First-principles data

| formula | symmetry | method | remark | enthalpy of mixing ΔH_mix from the R-3 end members Hf₂TiSe₆ and Hf₂TiS₆ [meV per atom] |
|---|---|---|---|---|
| Hf₂TiSe₃S₃ | P1, no. 1 | optB86b-vdW | doubtful: it includes the strain energy of another functional's geometry | 1.366 |